Calculations on orthorhombic MoHfSi [Pnma, No. 62] with PET-OMat-S (machine-learned potential) yield a ΔE_f of -0.70 eV/atom.
With HSE06, we obtain for tetragonal Li2AgPSe4 [I-42m, No. 121] (remark: doubtful) an electron band mass of 0.24 m₀.
Calculations on Co3Pt2Cu [C2/m] (-2.25% biaxial strain in the (001) plane) with optPBE-vdW yield an electronic DOS in a window of about ±0.2 eV centered on the Fermi energy of 0.855 states/eV per atom, a spin polarization ratio near the Fermi energy of -62.48 % and a largest local magnetic moment (spin contribution) of 1.773 Bohr magnetons.
With HSEsol, we obtain for tetragonal Ni3Ru3GeSi5 [P4mm, No. 99] an electronic DOS in a window of about ±0.4 eV centered on the Fermi energy of 0.280 states/eV per atom.
With r2SCAN, we obtain for orthorhombic HfBa2STe2Se [Immm, No. 71] a ΔE_f of -1.96 eV/atom.
Calculations on orthorhombic ReTaTe4 [Pmmn, No. 59] with LDA yield a ΔE_f of -0.24 eV/atom.
With LDA, we obtain for Ga4Al4TeSe7 [P3m1] (-1.5% biaxial strain in the (0001) plane) a calculated min. direct gap of 0.855 eV.
Calculations on orthorhombic SnPbS2 [Amm2, No. 38] with LDA (remark: doubtful: it includes the strain energy of another functional's geometry) yield a ΔE_f of -0.56 eV/atom.
Calculations on tetragonal Mg2Hg2S3Te [P4mm, No. 99] with PET-OMat-S (machine-learned potential) yield a wavenumber of the lowest-lying optical phonon at the Brillouin zone centre (negative if imaginary) of 21.16 cm^-1.
Calculations on Sb4SeS2 [R-3m] with r2SCAN+rVV10 yield a ΔE_f of -0.18 eV/atom.
Calculations on triclinic C14H18Br2N2Pd [P-1, No. 2] (at 4 gigapascals) with rVV10 (remark: doubtful) yield a m_h* (harmonic average over directions) of 3.899 m₀.
Calculations on orthorhombic Cu7Rh2 [Fmmm, No. 69] (in the Rh2Pt7 lattice) with r2SCAN yield an electronic DOS in a window of about ±0.2 eV centered on the Fermi energy of 0.825 states/eV per atom.
With OFR2, we obtain for monoclinic Co3FeB4 [Pm, No. 6] (remark: doubtful: it includes the strain energy of another functional's geometry) a ΔE_f of -0.38 eV/atom.
With r2SCAN+rVV10, we obtain for hexagonal TiS2 [P6_3mc, No. 186] a K_0 of 42 GPa. As measured, TiS2 (P-3m1) has a bulk modulus of 45.9 GPa.
With DD-RSH-CAM, we obtain for K2MnGeF6 [R-3] a calculated band gap E_g of 6.69 eV.
With HSE06+D3, we obtain for ZrSn2S4Se2 [Cm] (+2.4% uniaxial strain along [010]) a cell volume per atom of 25.0 Å^3/atom.